{"compound": "beta-Ga2O3", "space_group": "C2/m", "system": "(Li_i–C_O) defect complex, net charge -1, at the O lattice position having 4 Ga atoms 1.87 to 2.07 Å away", "method": "r2SCAN", "avg. Bader charge (2 Ga sites, 3.5 Å from defect center) [e]": 1.88, "Bader charge on a single O atom at 3.8 Å from the defect centre [e]": -1.31, "avg. Bader charge (2 O sites, 3.9 Å from defect center) [e]": -1.31}
{"compound": "Ga interstitial in a-Ru46W28N26", "system": "largest interstitial voids as initial sites, relaxed, arithmetic mean over sites", "method": "r2SCAN", "remark": "a learned potential made the glass", "Bader charge of Ga at the saddle point of the lowest-barrier hop [e]": 0.56, "atomic volume of Ga from Bader analysis, saddle point of the easiest hop [Å3]": 12.8, "magnetic moment of Ga at the easiest hop's saddle [μB]": 0, "shortest interatomic distance to Ga at the saddle point of the minimum-barrier jump [angstrom]": 2.21}
{"compound": "wurtzite GaN", "space_group": "P63mc", "system": "(Vac_N–Cd_Ga) defect complex, charge +2, atom: Ga with 3 N at 1.87 to 1.88 Å, 2.3 Å from the defect", "method": "r2SCAN", "ground-state q_Bader(Ga) [e]": 1.47, "Δq_Bader(Ga) relative to the pristine bulk [e]": -0.14}
{"compound": "zinc-blende GaAs", "space_group": "F-43m", "system": "(Si_As–Cu_Ga) defect complex, charge state -1", "method": "r2SCAN", "Bader charge on a single Ga atom at 4.9 Å from the defect centre [e]": 0.66}
{"compound": "hexagonal NbB2", "space_group": "P6/mmm", "system": "vacancy-assisted gallium migration, substitutional on the Nb site, paired with V_Nb", "method": "r2SCAN", "Bader charge of Ga in the lowest-energy configuration [e]": 0.77, "local magnetic moment on Ga in the most stable configuration [μB]": 0, "relaxation volume Ω_rel of the lowest-energy state [Å3]": -1.3, "closest Ga-B contact in the lowest-energy structure [angstrom]": 2.03}
{"compound": "Ga interstitial in a-Al3O3N", "system": "q = 0, average of the lowest-energy sites of the cells", "method": "r2SCAN", "remark": "a learned potential made the glass; charge or spin leaves the guest in some cells", "QTAIM charge of Ga [e]": 0.35, "net magnetic moment (spin) [μB]": 1}
{"compound": "4H-SiC", "space_group": "P63mc", "system": "(Ga_Si–B_C) defect complex, 4H polytype, charge 0, on the C site with 4 Si at 1.89 Å and the Si site with 4 C at 1.89 to 1.90 Å, atom: Ga with 3 C at 1.96 Å and 1 B at 2.30 Å, part of the defect", "method": "r2SCAN", "ground-state q_Bader(Ga) [e]": 1.15}
{"compound": "orthorhombic NiSi", "space_group": "Pnma", "system": "Ga_Si, MnP-type structure, 96-site supercell", "method": "r2SCAN", "q_Bader(Ga) [e]": 0.44, "shortest gallium-nickel distance [angstrom]": 2.35, "number of nearest neighbors of the Ga atom": 8, "defect relaxation volume [Å3]": 2.4, "lowest eigenvalue of the elastic dipole tensor [eV]": 1.7, "intermediate eigenvalue of the elastic dipole tensor [eV]": 2.4}